Computed values

Within r²SCAN, TiRh4Zn2Ge (P4/mmm) (P4/mmm ordered phase, 33% dissimilar pairs) is found to have an electronic DOS in a window of about ±0.4 eV centered on the Fermi energy of 0.300 states/eV per atom and a relative energy taking the P4/mmm atomic ordering with 100% unlike-species pairs as zero of -17.34 meV/atom.
Ti2W2CoPt3Si8 (C2/m) (under an applied pressure of 16 GPa) was studied in GAM, where its electronic DOS in a window of about ±0.4 eV centered on the Fermi energy equals 0.468 states/eV per atom.
Au2Al3Zn (Pn-3m) was studied in PBEsol (remark: doubtful), where its electronic DOS in a window of about ±0.4 eV centered on the Fermi energy equals 0.353 states/eV per atom.
Within rVV10, C12H16Cl2AgN4O2 (P-1) (remark: doubtful: a missing or small moment may come from starting with too little spin, or none) is found to have an electronic DOS in a window of about ±0.4 eV centered on the Fermi energy of 0.074 states/eV per atom.